Simulation summary

SiPZnYO<sub>x</sub> glass (Si:P:Zn:Y = 63:21:9:7) by r2SCAN (remark: a learned potential made the glass) -> static dielectric constant ε<sub>0</sub> 4.84